Formula; Space group; Case; expt.; Functional; Remark; Result
In2AgSbTe2; I-4m2; -; -; QSGW; -; calculated bandgap 0.7 eV
NbTi3N4; Pm-3m; -; -; DFT (r2SCAN); -; "modulus of rigidity 191 GPa; elastic modulus (E) 474 GPa"
Co2ZnGe2; P-3m1; -; -; DFT (r2SCAN); -; formation energy from the elements 0.0 eV atom⁻¹
Be7ZnAg16Ge8S32; I-4; -; -; Slack's formula on r2SCAN's elastic constants; -; κL (Slack, 300 K) 0.4 W m⁻¹ K⁻¹
chalcopyrite copper aluminum selenide; I-42d; -; band gap 2.7 eV (chalcopyrite, 298 K); DD-r2SCANH with spin-orbit coupling; -; calculated bandgap 2.5 eV
HoCuAl; P-62m; -; -; DFT (r2SCAN); -; "modulus of rigidity 46 GPa; elastic modulus (E) 118 GPa"
Cd4SeS3; P-43m; (100) face; -; DFT (r2SCAN); -; surface energy γ 0.6 J/m2
AuCuS; Cmcm; neutral point defect Vac_Cu, μ_Cu at the Cu-rich limit; -; DFT (r2SCAN); -; formation enthalpy 0.4 eV
Cu2MgP2O8; P1; -; -; r2SCAN+U+rVV10; -; mean atomic volume 11 Å^3/atom
PZN (Pb3ZnNb2O9); Cm; -; -; hybrid DFT (HSE06); -; calculated bandgap 3.5 eV
WDy6O12; R-3; (0001) face; -; HSE06, as a correction to r2SCAN+rVV10; 4f levels left out; "HSE06 depth of the valence band maximum below the vacuum level 7.05 eV; HSE06 electron affinity of the most stable surface 2.62 eV"
dirubidium peroxide (Rb2O2); Immm; -; -; DFT (r2SCAN); -; bulk elastic modulus 30 GPa
Mn8Sr13O30; P-1; -; -; r2SCAN+U; -; "modulus of rigidity 60 GPa; elastic modulus (E) 152 GPa"
iron pernitride (FeN2); Pnnm; -; -; DFT (r2SCAN); -; formation energy from the elements 0.2 eV atom⁻¹
Ge7RuF32; I-43m; -; -; optB86b-vdW; -; "crystallographic density Dx 3.20 g/cm³; decomposition energy (negative if stable) 51 meV atom⁻¹"
YTlTe4; P4/nbm; -; -; hybrid DFT (HSE06); -; calculated minimum direct band gap 1.61 eV